## tetragonal VMnIn₂ [P4mm, No. 99]
r2SCAN meta-GGA results
ΔHf: 0.01 eV/atom

## triclinic Sr₂Ca₂MnTiGe₂O₁₂ [P1, No. 1], (11̄0) surface plane
r2SCAN meta-GGA results
surface energy per unit area: 1.31 J m-2

## tetragonal Sm₂MoMn₃Si₄ [P4̄m2, No. 115], (102) surface plane
r2SCAN meta-GGA results
surface energy per unit area: 1.70 J m-2

## rhombohedral Pd₃S₂ [R32, No. 155], (101̄4) surface plane
r2SCAN meta-GGA results
work function Φ: 5.37 eV

## CaLaFeO4 [P4/nmm]
r2SCAN+U results
net magnetic moment μ: 0.00 μB/atom

## cubic In₄C₄PH₁₂ClF₁₂ [F4̄3m, No. 216]
HSEsol results
mean atomic volume: 10.8 Å³ per atom

## Hf2NbFe [P-3m1]
r2SCAN meta-GGA results
mean atomic volume: 18.2 Å³ per atom

## tetragonal ScAlP₂ [P4/nmm, No. 129]
r2SCAN+rVV10 results
mean atomic volume: 19.9 Å³ per atom

## orthorhombic Sc₄Si₃ [Pnma, No. 62]
r2SCAN meta-GGA results
theoretical density: 3.28 g/cc
energy relative to the most stable decomposition products: 35 meV per atom
cohesive energy: 5.10 eV/atom
density of states at the Fermi level: 0.83 per eV per atom

## orthorhombic MnFe₅B₃ [C222, No. 21]
r2SCAN meta-GGA results
max. atomic moment: 2.63 μB
spontaneous magnetization: 2.02 T
absolute spin polarisation at the Fermi level: 33 %
energy advantage of parallel spin alignment over the best alternative arrangement: 46 meV per magnetic atom

## ErY3Cu4Ge4 [P3m1], no spin
r2SCAN+rVV10 results
ΔHf: -0.78 eV/atom

## rhombohedral NiTcO₃ [R3̄, No. 148]
r2SCAN+U results
remark: the magnetic order is undecided
max. atomic moment: 1.64 μB
spontaneous magnetization: 0.00 T
energy advantage of parallel spin alignment over the best alternative arrangement: -175 meV per magnetic atom

## orthorhombic Co₃Si [Cmcm, No. 63]
r2SCAN meta-GGA results
G: 111 GPa
Young's modulus: 286 GPa

## monoclinic LaCuZrN₂ [P2₁/m, No. 11]
r2SCAN meta-GGA results
theoretical density: 7.42 g/cc
energy relative to the most stable decomposition products: 45 meV per atom
cohesive energy: 5.98 eV/atom
density of states at the Fermi level: 0.25 per eV per atom

## monoclinic Pb₆S₅ [C2/m, No. 12]
G₀W₀@HSE06 with spin-orbit coupling results
E_inv (G0W0, negative for inverted bands): -0.13 eV
energy margin of the topological classification (G0W0): 0.07 eV
lasting inversion energy E_inv at the G_0W_0 level: -0.07 eV

## monoclinic CsAlSe₂ [C2/c, No. 15]
SCAN results
theoretical density: 3.84 g/cc

## monoclinic BaY₂WTe₆ [P2₁/m, No. 11]
r2SCAN meta-GGA results
mean atomic volume: 35.4 Å³ per atom

## monoclinic Y₅Mo₂O₁₂ [C2/m, No. 12]
r2SCAN+rVV10 results
G: 79 GPa
Young's modulus: 206 GPa

## rhombohedral CrAu₇Bi [R3m, No. 160]
r2SCAN meta-GGA results
calculated VBM–CBM gap: 0.00 eV

## tetragonal Fr₂HgO₂ [I4/mmm, No. 139]
r2SCAN meta-GGA results
theoretical density: 7.46 g/cc

## wurtzite LiBr [P63mc]
r2SCAN meta-GGA results
calculated VBM–CBM gap: 5.64 eV
experiment: LiBr (rock salt, Fm-3m): band gap = 7.6 eV (mostly low-temperature values)

## BeGa2SiN4 [C2221]
r2SCAN meta-GGA results
calculated direct band gap: 3.80 eV

## Mn2CuGa [I4/mmm], (112) surface
r2SCAN meta-GGA results
surface energy per unit area: 1.35 J m-2

## monoclinic SiCO₄ [P2/c, No. 13]
r2SCAN+rVV10 results
net magnetic moment μ: 0.00 μB/atom